Calculated properties

With rev-vdW-DF2//r2SCAN+rVV10, we obtain for the reaction Ru(chd)(CO)3 → Ru(chd)(CO)2* + CO (Ru(chd)(CO)3 = tricarbonyl(1,3-cyclohexadiene)ruthenium) on OH-terminated amorphous SiO2 (4.1 OH nm⁻²) (1.45 nm² supercell) (remark: not checked against measurements; one patch of a glass that a learned potential made; the slab has a lower form) a reaction energy (from the separated reactants to the adsorbed products) of 0.85 eV, a reaction energy (from the separated reactants to the separated products) of 0.96 eV and a desorption energy of the gaseous product of 0.11 eV. With PBEsol, we obtain for H at the Rh(111)/N-terminated wurtzite AlN(000-1) coincidence interface (Γ = 1/0.75 atoms/nm², 4:3 interface supercell, twisted by 30°, AlN lattice strained -0.1% and -0.1%) (remark: the same calculation in r2SCAN missed its lab check; an idealized interface, with no sites tried inside the AlN) a Rice-Wang change in the work of separation per solute atom (negative if embrittling) (solute on the Rh fracture surface) of -0.96 eV. Calculations on the reaction InH2(g) + e⁻ → InH(g) + H⁻(g) with CCSD(T)//ωB97X-D3(BJ) (remark: not checked against measurements) yield a thermochemical threshold energy at 0 K of 0.64 eV. Calculations on an O atom (bonded to 3 Ga at 1.86 to 1.91 Å) (the higher in coupling of 2 such) in amorphous ternary oxide containing gallium and zinc in a mole ratio of 2 to 1 (defect-free, melt-quenched sample 2) with r2SCAN with semicore states (remark: such values missed their lab check; a learned potential made the glass) yield a quadrupole coupling C_Q of ¹⁷O of 5.69 MHz. With transition-state theory on ωB97M-V//r2SCAN+rVV10, we obtain for H2O adsorbed on a full inhibitor layer of acetic acid (bound by AcOH + OH* → C2H3O2* + H2O; 5.4 per nm²) on OH-terminated amorphous Al2O3 (7.2 OH nm⁻²) (1.11 nm² supercell) (remark: r2SCAN+rVV10 missed its lab check on layers' densities and losses; one patch of a glass that a learned potential made; the slab has a lower form) a Arrhenius activation energy of molecular desorption (250 °C) of 0.88 eV, a log10 of the rate constant of molecular desorption in s⁻¹ (150 °C) of 6.9, a log10 of the rate constant of molecular desorption in s⁻¹ (250 °C) of 8.9, a log10 of the rate constant of molecular desorption in s⁻¹ (350 °C) of 10.2 and a log10 of the rate constant of molecular desorption in s⁻¹ (450 °C) of 11.2. With rev-vdW-DF2, we obtain for the reaction Ta(NH2)Br3* → Ta(NH2)Br2* + Br* on N-terminated ε-TaN(10-11) (remark: this method puts whole depositions too far uphill) a reaction energy (each species adsorbed separately) of -0.61 eV. Calculations on gaseous Ti(NH2)4⁺ (doublet, cation of: tetraamidotitanium) with ωB97X-D3(BJ) yield a zero-point energy of 2.693 eV. With r2SCAN+rVV10, we obtain for polar orthorhombic HfO2 with Si substituting for 6.25% of the cations (on a (111) polar-phase template at 0% epitaxial strain, in its own energetically favored orientation, one Hf30Si2O64 quasirandom configuration) a volume per cation site of 32.94 Å³ and a mean in-plane stress (positive if tensile) of -0.4 GPa. With PBEsol, we obtain for bismuth diffusion along the Σ5 (310)[001] symmetric tilt grain boundary in fcc copper (remark: the same calculation in r2SCAN missed its lab check; may depend on the cell's width) an energy of the Bi interstitial or interstitialcy above the most stable state of Bi there of 0.30 eV. Calculations on an O atom (bonded to 3 In and 1 Zn at 1.98 to 2.44 Å) in a-InGaZnO (In:Ga:Zn = 5:1:3) (defect-free, melt-quenched sample 2) with r2SCAN with semicore states (remark: such values missed their lab check; a learned potential made the glass) yield a quadrupole coupling C_Q of ¹⁷O of 3.69 MHz. Calculations on an O atom (neighbours Ga at 1.87 Å (which has 4 O), Zn at 2.07 Å (4 O), Zn at 2.07 Å (4 O), In at 2.24 Å (5 O)) in a-InGaZnO (In:Ga:Zn = 1:3:6) (defect-free, melt-quenched sample 3) with r2SCAN ΔSCF (remark: not checked against measurements; a learned potential made the glass) yield a core-level O 1s binding-energy shift (relative to its element's mean in the defect-free film) of 0.11 eV. Calculations on ZB GaN containing 16.7% zinc and 8.33% tantalum (cation basis) (zero stress, one Ga36Zn8Ta4N48 special quasirandom structure (SQS)) with LDA (remark: not checked against measurements) yield an energy relative to the wurtzite phase of 56.8 meV per formula unit. With HSE06, we obtain for diffusion of the Ga(Si)-V(Si) complex in 4H-silicon carbide [#186] (path: the lowest for long-range travel within one plane, charge -1) (remark: a rival form or path lies close; the pair may not be bound; the supercell may bias an open shell's anisotropy; not checked against measurements) a lowest principal value of the saddle's elastic dipole less the ground state's orientation average (positive if it expands the crystal) of 6.0 eV, a middle principal value of the saddle's elastic dipole less the ground state's orientation average (positive if it expands the crystal) of 8.6 eV and a highest principal value of the saddle's elastic dipole less the ground state's orientation average (positive if it expands the crystal) of 33.1 eV. With rev-vdW-DF2, we obtain for C6H6 on CN/Mo(110) at a precoverage of 4.5 CN/nm² (surface cell area 1.12 nm²) (remark: the layer rearranges into a higher form than its reference, and a lower one may exist) a net Bader charge on the adsorbate of -0.64 e, a work function change on adsorption of -0.68 eV and a highest harmonic wavenumber of the adsorbate of 3104 cm-1. Calculations on C replacing O (CO) in monoclinic hafnium oxide [#14] (O site, CN = 3 (Hf), d_avg = 2.08 Å, M = 0 μB (q = +4), 1 μB (q = +3), metastable at q = +4) with r2SCAN (remark: it has rearranged away from the named sites; such energies were too low in their lab check) yield a vertical emission energy if radiative (electron capture at charge +4) of 1.74 eV and a vertical photoionization energy (electron release from charge +3) of 4.25 eV. With HSE06 ΔSCF on r2SCAN+rVV10 geometries, we obtain for a C atom (in C2H3O2; bonded to 3 H and C) of reacted acetic acid (split into C2H3O2 (on Ga) and H (on N)) on bare GaN(10-10) (coverage 1.01 per nm²) (remark: not checked against measurements; other products may be lower) a core-level C 1s binding-energy shift (relative to C bonded to 3 H and C in gaseous AcOH) of -0.92 eV. With PBEsol + non-self-consistent spin-orbit coupling on rescaled r2SCAN geometries, we obtain for a free-standing (111) slab, 0.71 nm thick, of gold [#225] (number of atomic layers: 3, T: 300 K, transport axis: [10-1]) (remark: not checked against measurements) a ballistic conductance per width (Fermi level shifted by -0.2 eV) of 8.52 G₀/nm, a ballistic conductance per width (Fermi level shifted by -0.1 eV) of 8.94 G₀/nm, a ballistic conductance per width (Fermi level shifted by +0.1 eV) of 9.31 G₀/nm and a ballistic conductance per width (Fermi level shifted by +0.2 eV) of 9.25 G₀/nm. Calculations on O vacancy in amorphous In–Zn–O with a cation ratio In:Zn of 2:1 (averaged over O sites coordinated by 4 Zn) with r2SCAN (remark: a learned potential made the glass; not checked against measurements) yield an energy relative to the average O site (charge +2) of 0.01 eV. With rev-vdW-DF2, we obtain for Zn-doped Rh(110) (one substitutional Zn in the topmost layer) a height of Zn above the clean surface's top atoms of 0.10 Å, a displacement of Zn from the lattice site of 0.10 Å, a distance from Zn to the nearest Rh of 2.66 Å, a Bader charge of Zn of 0.35 e and a largest displacement of a host atom of 0.02 Å. With ωB97M-V//ωB97X-D3(BJ), we obtain for gas-phase dissociative attachment (e + SiCl2(NH2)2 → NH2 + SiCl2(NH2)⁻) (remark: not checked against measurements) a thermochemical threshold energy at 0 K of 2.48 eV. Calculations on SiHCl* dissociation to SiH* + Cl* at the (110) surface of tungsten with r2SCAN+rVV10//rev-vdW-DF2 (remark: the same calculation in rev-vdW-DF2 missed its lab check) yield an activation barrier from the adsorbed reactant of 0.62 eV. Calculations on the gas-phase dissociative electron attachment e⁻ + GaMe2(tBu) → GaMe2 + tBu⁻ with r2SCAN-D4//ωB97X-D3(BJ) (remark: not checked against measurements) yield a thermochemical threshold energy at 0 K of 2.65 eV. Calculations on bare rutile GeO2(110) with atomic Cl adsorbed (surface coverage 0.93 /nm²) with r2SCAN+rVV10 yield a deformation energy of the surface of 0.91 eV, an interaction energy of the deformed adsorbate and surface of -2.12 eV, a nonlocal dispersion term of the adsorption energy of -0.19 eV, a zero-point energy change on adsorption of 0.03 eV and a highest harmonic wavenumber of the adsorbate of 286 cm-1. Calculations on the aqueous equilibrium [Hg(OH)2(H2O)] ⇌ [Hg(OH)3]⁻ + H⁺ with r2SCAN-D4/SMD//B3LYP-D4 with 12 explicit outer waters (remark: the same calculation in ωB97M-V/SMD missed its lab check; the method's mean absolute error on like measurements is 2.6 log units) yield a pKa at 25 °C of 11.0. Calculations on a single adatom of Mo on Co(0001) with one quarter of its top-layer sites taken by Ta with RPBE (remark: the added element's arrangement is assumed) yield a distance to the nearest Co atom (at its lowest site) of 2.24 Å, a height above the clean surface's outermost atom (at its lowest site) of 1.54 Å, a Bader charge (at its lowest site) of 0.25 e and a magnitude of its Hirshfeld spin moment (at its lowest site) of 0.40 μB. Calculations on the reaction Ir(EtCp)(chd)* → Ir(cyclo[C(CHCH3)CHCHCHCH])(chd)* + H* on Ir(111) (chd: 1,3-cyclohexadiene) with optB88-vdW//rev-vdW-DF2 (remark: the same calculation in rev-vdW-DF2 missed its lab check) yield an activation barrier from the adsorbed reactant of 0.73 eV and an energy of the transition state relative to the gas-phase reactant of -0.66 eV. With ωB97M-V/C-PCM//B3LYP-D4, we obtain for the aqueous cleavage of the Ge-Si bond of GeH-Si at a corner of a ten-atom cage cut from silicon and capped with H, as on a (111) face, with Si elsewhere (a cluster model of SiGe) by HF2⁻ (adduct-free direct pathway, 1 M etchant, 3 added explicit waters) (remark: this method missed its lab check; the change with temperature is unreliable; ωB97M-V's barriers for Ge and SiGe are far above those from measured etch rates) a log10 of the Eyring rate per bond in s⁻¹ (80 °C, 1 mol/L of etchant) of -14.6. Calculations on an O atom (bonded to 2 In and 1 Ga; 2.55 Å from the defect) at an O vacancy holding two H (charge 0; as two H on metals; the missing O was bonded to 3 In and 1 Ga; nearest metals In at 2.2 Å, In at 2.2 Å, In at 2.2 Å, Ga at 2.3 Å and In at 3.1 Å) in amorphous In-Ga-Zn oxide (In:Ga:Zn = 4:1:1) with LAK on r2SCAN geometries (remark: such values missed their lab check; a learned potential made the glass) yield a quadrupole coupling C_Q of ¹⁷O of 5.15 MHz. Calculations on the reaction Si2* → 2 Si* on Ru/Si-terminated CsCl-type RuSi(110) with optB88-vdW//rev-vdW-DF2 (remark: not checked against measurements) yield a reaction energy (each species adsorbed separately) of 0.29 eV. With ωB97M-V//ωB97X-D3(BJ), we obtain for gaseous SnH2Et2 (name: diethyldihydridotin) (remark: not checked against measurements) a vertical ionization energy of 9.42 eV and an adiabatic ionization energy of 8.51 eV. With rev-vdW-DF2, we obtain for cyclo[CH2CH2CH2CHCHCH] adsorbed on Si-terminated C49-TiSi2(021) (axes a < c < b) (remark: the surface itself rearranges) a shortest bond from adsorbate C to surface Ti of 2.36 Å, a shortest bond from adsorbate C to surface Si of 1.97 Å, a shortest bond from adsorbate H to surface Ti of 2.11 Å and a longest C-C bond length within the adsorbate of 1.55 Å. Calculations on B migration by the interstitial mechanism in Al [Fm-3m] (under 1 bar each of B2H6 and H2, as if the solution stayed dilute and no compound formed) with r2SCAN+rVV10 + harmonic transition-state theory on rescaled r2SCAN geometries and vibrations (remark: the same calculation in r2SCAN missed its lab check on diffusivities; beyond the dilute limit, so only a formal value) yield a log10 of the permeability in atoms/(m s) (800 °C) of 17.1.